According to r²SCAN+D3(BJ), LiBSe2 in I-42d has a V/N of 17.4 Å^3/atom.